First-principles data

r2SCAN+rVV10 predicts that the Mössbauer signal from 197Au nuclei in CuAuF5 in C2/c has a gold quadrupole splitting Δ of -2.76 mm/s, a principal component of the electric field gradient at the gold site of -25.6 ×10²¹ V/m² and an electric field gradient asymmetry η at the gold nucleus of 0.30.

r²SCAN gives the 193Ir Mössbauer spectrum of IrPd3Pt4 in I4/mmm an iridium quadrupole splitting Δ of -0.23 mm/s, a principal component of the electric field gradient at the iridium site of -1.48 ×10²¹ V/m² and an electric field gradient asymmetry η at the iridium nucleus of 0.00.

r²SCAN gives the Mössbauer signal from 193Ir nuclei in Hf4Ni3Ir in Pm an iridium quadrupole splitting Δ of 3.64 mm/s, a principal component of the electric field gradient at the iridium site of 21.2 ×10²¹ V/m² and an electric field gradient asymmetry η at the iridium nucleus of 0.84.

r²SCAN gives the Mössbauer signal from 197Au nuclei in PtCu8Au2 in Immm a gold quadrupole splitting Δ of 1.17 mm/s, a principal component of the electric field gradient at the gold site of 9.78 ×10²¹ V/m² and an electric field gradient asymmetry η at the gold nucleus of 0.91.

r²SCAN gives the Mössbauer signal from 197Au nuclei in Ca2FeAuN in P4/mmm a gold quadrupole splitting Δ of -0.21 mm/s.

r2SCAN+rVV10 gives the Mössbauer signal from 197Au nuclei in PdAuBr4 in P-1 a gold quadrupole splitting Δ of 1.87 mm/s, a principal component of the electric field gradient at the gold site of 17.4 ×10²¹ V/m² and an electric field gradient asymmetry η at the gold nucleus of 0.29.

r²SCAN predicts that the Mössbauer signal from 193Ir nuclei in La2YIr in Pnma has an iridium quadrupole splitting Δ of 3.39 mm/s, a principal component of the electric field gradient at the iridium site of 19.6 ×10²¹ V/m² and an electric field gradient asymmetry η at the iridium nucleus of 0.87.

r²SCAN predicts that the Mössbauer signal from 197Au nuclei in Mg6AuIn in P-6m2 has a gold quadrupole splitting Δ of -0.44 mm/s, a principal component of the electric field gradient at the gold site of -4.13 ×10²¹ V/m² and an electric field gradient asymmetry η at the gold nucleus of 0.00.

r²SCAN predicts that the 193Ir Mössbauer spectrum of Y3Ir2 in P-3m1 has an iridium quadrupole splitting Δ of -1.29 mm/s, a principal component of the electric field gradient at the iridium site of -8.37 ×10²¹ V/m² and an electric field gradient asymmetry η at the iridium nucleus of 0.00.

r2SCAN+rVV10 gives the Mössbauer signal from 193Ir nuclei in La4Ir2Se in R-3m an iridium quadrupole splitting Δ of -0.61 mm/s, a principal component of the electric field gradient at the iridium site of -3.95 ×10²¹ V/m² and an electric field gradient asymmetry η at the iridium nucleus of 0.00.

r²SCAN gives the Mössbauer signal from 197Au nuclei in Ca2AuP in Amm2 a gold quadrupole splitting Δ of 4.88 mm/s, a principal component of the electric field gradient at the gold site of 45.7 ×10²¹ V/m² and an electric field gradient asymmetry η at the gold nucleus of 0.22.

r²SCAN predicts that the Mössbauer signal from 197Au nuclei in Y5AuGa2 in I4/mcm has a gold quadrupole splitting Δ of -0.67 mm/s, a principal component of the electric field gradient at the gold site of -6.35 ×10²¹ V/m² and an electric field gradient asymmetry η at the gold nucleus of 0.00.

r²SCAN gives the Mössbauer signal from 197Au nuclei in Ta2CuAu in P4mm a gold quadrupole splitting Δ of -0.74 mm/s, a principal component of the electric field gradient at the gold site of -6.98 ×10²¹ V/m² and an electric field gradient asymmetry η at the gold nucleus of 0.00.

r²SCAN gives the Mössbauer signal from 193Ir nuclei in SrMgIrZn2 in P4/mmm an iridium quadrupole splitting Δ of 2.54 mm/s, a principal component of the electric field gradient at the iridium site of 16.5 ×10²¹ V/m² and an electric field gradient asymmetry η at the iridium nucleus of 0.00.

r²SCAN predicts that the 193Ir Mössbauer spectrum of SrHfTiIr2 in I-4m2 has an iridium quadrupole splitting Δ of -4.93 mm/s, a principal component of the electric field gradient at the iridium site of -31.9 ×10²¹ V/m² and an electric field gradient asymmetry η at the iridium nucleus of 0.08.

r²SCAN gives the Mössbauer signal from 193Ir nuclei in Ti2Mn2RhIrGe2 in P-4m2 an iridium quadrupole splitting Δ of -0.07 mm/s, a principal component of the electric field gradient at the iridium site of -0.47 ×10²¹ V/m² and an electric field gradient asymmetry η at the iridium nucleus of 0.00.

r2SCAN+rVV10 gives the Mössbauer signal from 197Au nuclei in AuCl5 in Cmcm a gold quadrupole splitting Δ of -1.83 mm/s, a principal component of the electric field gradient at the gold site of -17.2 ×10²¹ V/m² and an electric field gradient asymmetry η at the gold nucleus of 0.14.

r²SCAN predicts that the Mössbauer signal from 197Au nuclei in Y3AgAu in Cmcm has a gold quadrupole splitting Δ of -0.24 mm/s, a principal component of the electric field gradient at the gold site of -2.19 ×10²¹ V/m² and an electric field gradient asymmetry η at the gold nucleus of 0.33.

r²SCAN predicts that the Mössbauer signal from 197Au nuclei in PdAuTeO6 in C2/c has a gold quadrupole splitting Δ of -1.44 mm/s, a principal component of the electric field gradient at the gold site of -12.9 ×10²¹ V/m² and an electric field gradient asymmetry η at the gold nucleus of 0.55.

r2SCAN+rVV10 predicts that the 197Au Mössbauer spectrum of AuS2O6F2 in P-1 has a gold quadrupole splitting Δ of -0.74 mm/s, a principal component of the electric field gradient at the gold site of -6.89 ×10²¹ V/m² and an electric field gradient asymmetry η at the gold nucleus of 0.31.

r²SCAN gives the Mössbauer signal from 197Au nuclei in Sc5AuSb2 in Pbam a gold quadrupole splitting Δ of 1.72 mm/s, a principal component of the electric field gradient at the gold site of 15.9 ×10²¹ V/m² and an electric field gradient asymmetry η at the gold nucleus of 0.37.

r2SCAN+rVV10 predicts that the 193Ir Mössbauer spectrum of RbTl2IrBr6 in Pmmn has an iridium quadrupole splitting Δ of 0.23 mm/s, a principal component of the electric field gradient at the iridium site of 1.50 ×10²¹ V/m² and an electric field gradient asymmetry η at the iridium nucleus of 0.13.

r²SCAN gives the Mössbauer signal from 197Au nuclei in YbPdAuSi2 in I-4m2 a gold quadrupole splitting Δ of -0.08 mm/s, a principal component of the electric field gradient at the gold site of -0.74 ×10²¹ V/m² and an electric field gradient asymmetry η at the gold nucleus of 0.00.

r²SCAN predicts that the Mössbauer signal from 197Au nuclei in Ba4AgAuO6 in Cmcm has a gold quadrupole splitting Δ of 2.92 mm/s, a principal component of the electric field gradient at the gold site of 26.6 ×10²¹ V/m² and an electric field gradient asymmetry η at the gold nucleus of 0.45.